Calculations on the (101̄0) Hf2 N3 V1 surface [P3̄m1] (5.4 Å film) with PBEsol (remark: doubtful) yield an electron work function of 3.7 eV. With PBEsol, we obtain for the (110) Ag2 Ca1 Se4 Te1 surface [Imma] (11.3 Å film) an electron work function of 4.8 eV. With HSE03, we obtain for the (101) Ba3 Mg2 surface [P4/mmm] (12.6 Å film) an electron work function of 2.7 eV. Calculations on the (001) Ni1 Si2 V2 surface [C2/m] (7.6 Å film) with PBEsol yield an electron work function of 4.4 eV. Calculations on the (110) Cr1 Rh1 Ti2 surface [P4/mmm] (8.5 Å film) with PBEsol yield an electron work function of 4.5 eV. Calculations on the (110) Hf1 Mg1 Pd1 Pt1 surface [F4̄3m] (4.6 Å film) with PBEsol yield an electron work function of 4.0 eV. Calculations on the (101) Ag9 Cu1 surface [P4/mmm] (8.5 Å film) with PBEsol yield an electron work function of 4.3 eV. Calculations on a (100) slab of Cu1 Ir1 (about 11 Å thick ({111} on the underlying cubic axes), with Ag for the outermost Cu) with r2SCAN yield an electron work function of 5.2 eV. Calculations on the (001) surface of ZrTiN [C2/m] (19.7 Å film) with r2SCAN yield an electron work function of 3.8 eV. Calculations on the (112̄0) AlB2-type uranium diboride surface (10.7 Å film) with HSE06 yield an electron work function of 3.7 eV. When UB2 (P6/mmm) is measured, the work function is 3.3 eV (thermionic emission). With vdW-DF2, we obtain for the (001) surface of Sc4TiSb5 [I4/mmm] (14.4 Å film) an electron work function of 4.4 eV. Calculations on the (101̄0) Al3 Mg3 Rh1 Si2 surface [P6̄2m] (11.6 Å film) with r2SCAN yield an electron work function of 3.9 eV. Calculations on a Bi substitutional on Sn in a sheet of ordered Sn₀.₅Ge₀.₅Se₂ (1 in 4) with WC yield an electron work function of 5.9 eV. Calculations on the (101̄0) Cu3 Ge2 La1 surface [P6₃/mmc] (10.6 Å film) with vdW-DF3-opt1 yield an electron work function of 4.5 eV. Calculations on a P substitutional on S (site 1 of 2) in a sheet of Pt3 S4 Se1 Te1 (1 in 16) with r2SCAN+SOC (remark: doubtful) yield an electron work function of 5.1 eV. With r2SCAN, we obtain for the (010) Fe1 Ga1 Pt3 surface [C2/c] (21.7 Å film) an electron work function of 5.3 eV. Calculations on the (101̄0) Al6 Rh1 Zn2 surface [P6̄2m] (18.4 Å film) with HSE03 yield an electron work function of 4.5 eV. With optB88-vdW, we obtain for a (001) slab of Ge1 Mg1 Ta1 (about 14 Å thick (on the ordered crystal's own axes)) (remark: doubtful) an electron work function of 4.0 eV. With r2SCAN, we obtain for the (010) La6 P5 S1 surface [C2/m] (12.6 Å film) an electron work function of 2.9 eV. With PBEsol, we obtain for the (010) N2 Ra1 surface [C2/c] (6.7 Å film) an electron work function of 1.9 eV. With r2SCAN, we obtain for the (010) Ir1 Pd1 Si2 surface [P2₁/m] (7.0 Å film) an electron work function of 4.8 eV. Calculations on the (110) Mo3 Nb2 W6 surface [C2/m] (13.2 Å film) with PBEsol yield an electron work function of 4.4 eV. With HSE06, we obtain for the (001) Mg1 Rh2 Si1 surface [Cmcm] (17.5 Å film) an electron work function of 3.8 eV. With PBEsol, we obtain for the (110) FeSi-type PdAl surface (10.3 Å film) an electron work function of 4.6 eV.